DFT results

Compound	Space group	Theory	Remark	Result
AlCoFeMn	F4̄3m	DFT-r2SCAN	-	absorption of a small sphere in water (400 to 700 nm) 12 μm²/μm³; absorption of a small sphere in water (700 to 1350 nm) 3.3 μm²/μm³
C₁₃H₁₆N₄O₂	P2₁2₁2	r²SCAN+rVV10	-	hole mass (along a) 12 m_e
InPtMg	P6̄2m	DFT-r2SCAN	-	mean Bader basin volume (Mg) 5.8 Å³; mean Bader basin volume (Pt) 29.9 Å³; mean Bader basin volume (In) 20.5 Å³
BiBaBS₄	C2/m	r²SCAN shifted to the HSE06 gap	-	refractive index at 589 nm (at 33° from a) 2.38; refractive index at 589 nm (at 22° from c) 2.62; refractive index at 589 nm (along b) 2.95
V₅Sr₃O₁₂	I4₁/acd	r²SCAN+U	-	magnetisation 0.32 T
SnIr₄Sr₂Sb₃	P4̄m2	DFT-r2SCAN	metallic, and in good metals electrons carry most of the heat	bulk over shear modulus 2.97; longitudinal sound speed 4.06 km/s; transverse sound speed 1.96 km/s; mean sound speed 2.20 km/s; Debye temperature 234 K; minimum lattice thermal conductivity 0.57 W/(m K)
Ag₂Pt₅Ni	I4/mmm	DFT-r2SCAN	-	absorption of a small sphere in water (400 to 700 nm) 14 μm²/μm³; absorption of a small sphere in water (700 to 1350 nm) 2.9 μm²/μm³
NiCo₈Fe₂	C2/m	DFT-r2SCAN	-	magnetisation 2.02 T; spin polarisation at Fermi level -60 %
VAgRb₂S₄	Fddd	r²SCAN+rVV10	-	mean electron effective mass 5.20 m_e
C₄H₅O₂N₃	P2₁	r²SCAN+rVV10 shifted to the HSE06 gap	-	refractive index at long wavelengths 1.77; electronic permittivity 3.12; refractive index at 589 nm 1.80; birefringence at long wavelengths 0.232; birefringence at 589 nm 0.250; Abbe number 30
BiCa₂BaNa₃Sb₂	Amm2	DFT-HSE06	-	calculated least direct gap 1.33 eV; calculated band gap with spin-orbit coupling 0.91 eV; calculated least direct gap with spin-orbit coupling 1.00 eV
GaZnLa₃Se₇	P6₃	DFT-HSE06	-	calculated band gap 2.45 eV
RhVAs	P6̄2m	DFT-r2SCAN	-	formation energy -0.59 eV/atom
Cu₂LaBa₂TlO₇	Pmm2	DFT-r2SCAN	-	energy above hull 0.0 meV/atom; cohesive energy 4.95 eV/atom; density 7.32 g/cm³; formation energy with spin-orbit coupling -2.041 eV/atom
Al₅Zn₂Zr	I4/mmm	DFT-r2SCAN	-	resistivity times mean free path along worst axis 15.7 ×10⁻¹⁶ Ω m²
C₁₀H₁₀Cl₂N₂Si	P1̄	r²SCAN+rVV10	-	electrons per atom (filled shells, N 2p) 3.5; band centre from the valence band top (filled shells, N 2p) -5.41 eV; electrons per atom (filled shells, H 1s) 0.8; band centre from the valence band top (filled shells, H 1s) -4.74 eV; electrons per atom (filled shells, Si 3p) 1.8; band centre from the valence band top (filled shells, Si 3p) -3.39 eV
Al₄Ga₃W₂	C2/m	DFT-r2SCAN	-	field gradient Vzz (W) -28.3 ×10²¹ V/m²; field gradient's asymmetry (W) 0.43
Pu7SeBr12	R-3	r²SCAN+U	-	electrons per atom (filled shells, Pu 6d) 1.4; electrons per atom (filled shells, Pu 5f) 5.8; band centre from the Fermi level (filled shells, Pu 5f) -1.03 eV; electrons per atom (filled shells, Se 4p) 4.3; band centre from the Fermi level (filled shells, Se 4p) -4.62 eV; electrons per atom (filled shells, Br 4p) 5.2
Sn2As2Se5	P-3m1	r²SCAN+rVV10 shifted to the HSE06 gap	-	refractive index at long wavelengths 6.37; electronic permittivity 40.6; refractive index at 589 nm 5.14; birefringence at long wavelengths 0.700; birefringence at 589 nm 1.646; onset of direct absorption at 1 per μm 0.52 eV
NbP₂NCl₁₂	C2/c	r²SCAN+rVV10	-	hole mass (at 7° from c) 5.9 m_e; hole mass (at 7° from the normal to the bc plane) 35 m_e
Ru₂Cr₂Ba₆Na₂O₁₇	P6₃/mmc	DFT-r2SCAN	-	gap slope with pressure -2.0 meV/GPa; calculated gap slope with log volume 0.16 eV; calculated least direct gap slope with log volume 0.14 eV; log moment slope with log volume 0.29; hydrostatic bulk modulus 79.6 GPa
ordered Rb₀.₅Na₀.₅TlCl₄	I4̄	r²SCAN+rVV10 shifted to the HSE06 gap	-	refractive index at 589 nm (across c) 1.89; refractive index at 589 nm (along c) 1.84
C₁₂H₂₀N₂O₂	P1̄	r²SCAN + SOC	-	valence spin splitting 0.00 meV; valence spin splitting coefficient α 0.00 eV Å; conduction spin splitting 0.00 meV; conduction spin splitting coefficient α 0.00 eV Å
Ag₂Mg₂Ba	I4/mmm	DFT-r2SCAN	-	plasma frequency 4.62 eV; rms Fermi velocity 7.27 ×10⁵ m/s; resistivity times mean free path 17.8 ×10⁻¹⁶ Ω m²; lowest plasma frequency 3.72 eV; highest plasma frequency 5.01 eV; resistivity times mean free path along best axis 15.4 ×10⁻¹⁶ Ω m²